Calculated properties

Formula & Symmetry & Case & Theory & Remark & Result \\
\hline
MoO(OH)Br2 on Si-terminated tetragonal MoSi2(112) & - & - & rev-vdW-DF2 & this method missed its lab check; the surface itself rearranges & energy of formation from Mo(s), HBr(g), H2O(g) and H2(g) -4.02 eV \\
aqueous reaction H2O + Si(OH)2(NHSiH3)(OP(O)(OH)2) → SiH3(NH2) + Si(OH)3(OP(O)(OH)2) & - & solutes in molecular (undissociated) form, 1 M in pure water, implicit solvation only & r2SCAN-D4/SMD//B3LYP-D4 & checked against only a few measurements & ΔG at 25 °C -37.9 kJ/mol \\
low-density amorphous structure of InGaZnO4 at 5.53 grams per cubic centimetre & - & O atom (neighbours Ga at 1.82 Å (which has 3 O), Zn at 1.89 Å (4 O), Zn at 1.97 Å (4 O); 3.32 Å from the defect) at an O vacancy (charge +1; the missing O was bonded to 2 In and 1 Ga; nearest metals In at 2.0 Å, Ga at 2.0 Å, In at 2.7 Å, Ga at 2.9 Å and Zn at 3.3 Å) & HSE06 on r2SCAN geometries & a learned potential made the glass; this form is never the stable one in HSE06 & integrated s spin density within the atom's PAW sphere 0.004 electrons; p component of the local spin magnetization in the PAW sphere 0.060 electrons \\
cleavage of the Si–O bond by aqueous NH2O⁻ in the Si(OH)F2-OSiH3 cluster model of SiO2 & - & 3 added explicit waters, c(etchant) = 1 mol/L, associative path instead of the lowest path located & ωB97M-V/SMD//B3LYP-D4 & this method missed its lab check & effective activation Gibbs energy at 25 °C (maximum rise above the lowest preceding minimum, reactants included) 97.0 kJ/mol \\
ZnTe & F-43m & Co on Zn's site at the intrinsic stacking fault on (111), charge 0 & HSE06 on r2SCAN geometries & not checked against measurements & segregation energy at the site closest to the fault plane (negative = bound) 0.012 eV; E_seg at the most stable site near the fault, negative for binding 0.002 eV \\
4H-SiC/SiO2 heterostructure formed on the polar faces (model no. 2) & - & Si atom (bonded to 4 C at 1.85 to 1.88 Å; 1.8 Å from the defect's centre; 1.4 Å into the 4H-SiC from the interface at the C face (000-1) of 4H-SiC) at a C dangling bond (backed by three Si) (charge 0; spin moment 1 μB; 1.0 Å into the 4H-SiC from the interface at the C face (000-1) of 4H-SiC) in a stack & r2SCAN ΔSCF on HSE06 geometries & atoms' shifts narrowly missed their lab check; one small model of the interface; the mean of any spin-split line; the frozen core made Si's shifts 12% too large in test molecules & Si 2p core-level shift relative to the mean binding energy inside defect-free 4H-SiC 0.08 eV \\
anatase TiO2 with 1 La for Ti and 1 interstitial H in 16 formula units & - & lowest arrangement found, stress-free, space group Pm, the ideal anatase cell's axes a ≤ b & DFT-LDA & not checked against measurements & lattice parameter along the a axis 3.734 Å; length of lattice vector b 3.756 Å; cell parameter along the c axis 9.906 Å; volume per f.u. 34.73 Å3; largest departure of a unit-cell angle from 90° 0.6 deg \\
α-cristobalite SiO2(101) with 4.9 single silanols per nm² & - & band of the skeletal bend at CH bonded to two C and Ru (mixed with the antisymmetric Ru-C stretch of CH bonded to two C and Ru; the lower in wavenumber of 2 such; 2 modes per cell) at the reacting site after the step O-H* + RuCp2 → O-Ru(C5H5)* + CpH, 1.6 nm² cell & DFT (PBEsol) & not checked against measurements; the product may have lower forms & IR band intensity per simulation cell (electric field along the surface normal) 3.6 km/mol \\
gaseous WSF & - & name: fluorosulfidotungsten & PBE0-D3(BJ)//ωB97X-D3(BJ) & not checked against measurements; a ground state's spin is unsure & adiabatic electron affinity EA_ad 1.78 eV; VDE (anion) 1.88 eV \\
amorphous In2O3 & - & In atom (bonded to 5 O; to 6 O without the defect; 2.74 Å from the defect) at interstitial H (charge -1; as a hydroxyl; nearest metals In at 2.6 Å, In at 2.7 Å, In at 2.7 Å, In at 3.2 Å and In at 3.2 Å) & HSE06 on r2SCAN geometries & such values missed their lab check, which had only other elements; a learned potential made the glass; it may ionize in a larger cell; metals trap two of the electrons, and in HSE06 such forms are almost never as stable as charge +1; includes a lasting rearrangement of the glass & C_Q(¹¹⁵In) -283 MHz \\
gas-phase dissociative electron attachment e⁻ + SiPh(OMe)3 → SiPh(OMe)2 + OCH3⁻ & - & - & PBE0-D3(BJ)//ωB97X-D3(BJ) & not checked against measurements & 0 K thermochemical threshold energy 3.56 eV \\
amorphous In-Ga oxide (In:Ga = 1:2) & - & - & HSE06 hybrid DFT & a learned potential made the glass; not checked against measurements & average effective mass of electrons 0.270 mₑ \\